First-principles data

compound  symmetry  theory  magnetic moment [μB/atom]
sulvanite Cu3VS4  P-43m, cubic  r²SCAN  0.00